{"formula": "Ta3WRu2", "sg": "P4/mmm, no. 123", "xc": "PET-MAD-S 1.6 (machine-learned potential)", "bulk modulus [GPa]": 192}
{"formula": "Sr2Pd6Ga", "sg": "C2/m, no. 12", "xc": "PBEsol", "bulk modulus [GPa]": 104}
{"formula": "W2AlInO8", "sg": "C2/c", "xc": "CHGNet 0.3.0 (machine-learned potential)", "bulk modulus [GPa]": 166}
{"formula": "CaAuMg2Ga", "sg": "Fmm2", "xc": "PET-MAD-S 1.6 (machine-learned potential)", "bulk modulus [GPa]": 56}
{"formula": "Sr2ZnO3", "sg": "C2/c, no. 15", "xc": "PBEsol", "bulk modulus [GPa]": 88}
{"formula": "InAl2NP2", "sg": "Imm2", "xc": "PBEsol", "bulk modulus [GPa]": 100}
{"formula": "TaAgPt3", "sg": "Cm, no. 8", "xc": "SevenNet-0 (machine-learned potential)", "bulk modulus [GPa]": 210}
{"formula": "LaIrPd", "sg": "Imma, no. 74", "xc": "PBEsol", "bulk modulus [GPa]": 158}
{"formula": "In2Ga2SSe3", "sg": "P3m1", "xc": "SevenNet-0+D3(BJ) (machine-learned potential)", "bulk modulus [GPa]": 33}
{"formula": "PdPt3Sn8", "sg": "Pm-3m, no. 221", "xc": "PBEsol", "bulk modulus [GPa]": 105}
{"formula": "ordered MgZr0.5Ti0.5O3", "sg": "P2_1/c, no. 14", "xc": "PBEsol", "bulk modulus [GPa]": 180}
{"formula": "Al4Se5S", "sg": "Cm", "xc": "r²SCAN+D3(BJ)", "bulk modulus [GPa]": 39}
{"formula": "La3Co2Si2N3", "sg": "I4/mmm, no. 139", "xc": "PBEsol", "bulk modulus [GPa]": 155}
{"formula": "La3AuGa3Ge2", "sg": "P-62m, no. 189", "xc": "PBEsol", "bulk modulus [GPa]": 74}
{"formula": "TaCo2Ni", "sg": "I-4m2, no. 119", "xc": "EAM (force field)", "bulk modulus [GPa]": 218}
{"formula": "Pb4At7I", "sg": "Cm, no. 8", "xc": "rVV10", "bulk modulus [GPa]": 17}